Calculated properties

formula; space group; case; functional; result
In1 Na1 Te2; Ibam, orthorhombic; spin polarisation off; r²SCAN+rVV10; E_f -0.73 eV atom⁻¹
Au3 Ga1 Mg2; P-3m1, trigonal; (0001) slab; r²SCAN; surface energy γ 0.83 J/m²